Simulation summary

- ZnGaInO4 [P2/m, No. 10], Zn_Ga-Ga_Zn associate, Ga and Zn ordered in rows, charge +1, spin 1/2, about C1 symmetry, nucleus: Zn with 4 O at 1.95 to 2.04 Å, 2.04 Å from the atom with the most spin: DD-PBE0 on HSE06 geometries (remark: the isotropic part lacks core polarization) isotropic hyperfine coupling constant of ⁶⁷Zn -14.3 MHz, ⁶⁷Zn dipolar hyperfine coupling T (A∥ = a_iso + 2T) -1.06 MHz
- wurtzite ZnO [P63mc], Ag on Zn's site, charge +1, spin 1, about Cs symmetry, nucleus: Zn with 4 O at 1.95 to 2.03 Å, 3.24 Å from the atom with the most spin: DFT-HSE06 (remark: the isotropic part lacks core polarization) isotropic hyperfine coupling constant of ⁶⁷Zn -5.51 MHz, ⁶⁷Zn dipolar hyperfine coupling T (A∥ = a_iso + 2T) 0.52 MHz